First-principles data

Q: What does transition-state theory on HSE06-D3(BJ)//r2SCAN+rVV10 give for the reaction O-H* + IMe → O* and (IMe·H)* (IMe = 1,3-dimethylimidazol-2-ylidene) on amorphous SiO2 with 4.1 OH per nm² (1.45 nm² cell, gas at 10 Pa) (remark: r2SCAN+rVV10 missed its lab check on sticking probabilities; no saddle was found; one patch of a glass that a learned potential made; the reference surface relaxed to a lower form; the slab has a lower form)?
A: The log10 of the forward rate per site in s⁻¹, ignoring the reverse reaction (250 °C) is 4.4.

Task: estimate the transition-state theory on optB88-vdW//r2SCAN+rVV10 result for the reaction Hhfac → C5HO2F6* + H* (Hhfac = hexafluoroacetylacetone (enol)) on amorphous Si3N4 with 4.3 NH2 and 4.3 NH per 100 Å² of surface (10 Pa gas pressure, 1.16 nm² cell) (remark: r2SCAN+rVV10 missed its lab check on sticking probabilities; its edge-sharing tetrahedra may be unusually reactive; no saddle was found; one patch of a glass that a learned potential made; the slab has a lower form).
Answer: log10 of the forward rate per site in s⁻¹, ignoring the reverse reaction (250 °C) 4.2

Q: What does transition-state theory on r2SCAN+rVV10 give for the reaction MoOCl4 → MoOCl3* + Cl* at a full inhibitor layer of pyridine (bound by pyridine → C5H4N* + ½ H2; 4.5 per nm²), less one molecule per cell, on clean TiN (100) facet (10 Pa gas pressure, 1.78 nm² cell) (remark: not checked against measurements; no saddle was found; the products lie above the transition state; with estimated vibrations)?
A: The log10 of the forward rate per site in s⁻¹, ignoring the reverse reaction (400 °C) is 4.1.

Task: estimate the transition-state theory on rev-vdW-DF2//r2SCAN+rVV10 result for the reaction MoO2Cl2 → MoO2Cl* + Cl* at a full inhibitor layer of benzotriazole (bound by benzotriazole → C6H5N3*; 2.0 per nm²) on pristine Mo(110) (10 Pa gas pressure, 1.54 nm² cell) (remark: not checked against measurements; the inhibitors move aside, over an unknown barrier; with estimated vibrations).
Answer: log10 of the forward rate per site in s⁻¹, ignoring the reverse reaction (400 °C) 4.2

Task: estimate the transition-state theory on rev-vdW-DF2//r2SCAN+rVV10 result for the reaction Si2Cl6 → Si(SiCl3)Cl2* + Cl* at a full inhibitor layer of butanethiol (bound by BuSH → C4H9* + S* + ½ H2; 2.7 per nm²), less one molecule per cell, on bare W(110) (1.48 nm² cell, gas at 10 Pa) (remark: not checked against measurements; with estimated vibrations).
Answer: log10 of the forward rate per site in s⁻¹, ignoring the reverse reaction (400 °C) 4.1